Compound  Symmetry  Case  Functional  Remark  Result
freestanding (111)-oriented cubic fluorite CeO2 (Fm-3m) film 5 cation layers thick  -  at +2% biaxial strain, bare  r²SCAN+rVV10  not checked against measurements; the k-mesh can miss a band edge  electron affinity measured from the bulk EC to the mean of the two surface vacuum levels 4.39 eV
S at the coincidence interface of Cu(111) with Mo(110)  -  one solute atom per 1.11 nm², matched at 10:8 surface cells, rotated by 5.3°, Mo strained by 0.3% and -1.7%  RPBE  the same calculation in r2SCAN missed its lab check; an idealized interface, with no sites tried inside the Mo; the conductor would break within itself first  Rice-Wang change in work of separation per solute atom, solute on the Mo fracture surface (negative if embrittling) -2.92 eV
MoSi2  I4/mmm  K migration by the vacancy mechanism, on Si's site, paired with a vacancy of Si  DFT (r2SCAN)  this method missed its lab check; may not be converged with the cell's size  Ea for diffusion at constant cv 0.34 eV
tetragonal HfSiO4  I4_1/amd  Sn-on-Hf substitution (SnHf), charge -1, spin 1/2, about D2d symmetry, nucleus: Hf with 8 O at 2.08 to 2.32 Å, 3.61 Å from the atom with the most spin, mean of 4 alike  hybrid DFT (HSE06)  this charge is never the stable one  local spin population from Voronoi analysis 0.002 electrons; Nd↑ − Nd↓ in the atom's PAW sphere 0.002 electrons
one adsorbed Ag atom on a (100)-oriented Cu substrate compressed by 3% along both in-plane directions  -  -  r²SCAN+rVV10  this method missed its lab check on metal adatoms  atomic adsorption energy with respect to the isolated atom (negative means binding) -2.842 eV
HCHO on C6H6/Mo(110) at a precoverage of 1.7 C6H6/nm²  -  1.75 nm² cell  RPBE//rev-vdW-DF2  the same calculation in rev-vdW-DF2 missed its lab check on clean surfaces  adsorbate binding energy (negative = attractive) -1.42 eV
Ge(100)-(2×1) with coadsorbed OH and H (one pair per dimer, all OH along one edge of the dimer row)  -  band of the rock of CH3 bonded to N (mixed with the N-C stretch of CH2 bonded to C and N; rock of CH3 bonded to C; the higher in wavenumber of 2 such; 3 modes per cell) at the reacting site after the step O-H* + Hf(NEtMe)4 → O-Hf(NEtMe)3* + HNEtMe, 1.3 nm² cell  DFT-PBEsol  the product may have lower forms  intensity-weighted centroid of the harmonic frequencies 1213 cm^-1
Si2N2O  Cmc21  Co on Si's site, charge -2, spin 3/2, about C1 symmetry, nucleus: O with 1 Si at 1.56 Å and 1 Co at 1.87 Å, 1.87 Å from the atom with the most spin  hybrid DFT (HSE06)  -  net p-electron spin within the atom's projector augmented-wave sphere 0.049 electrons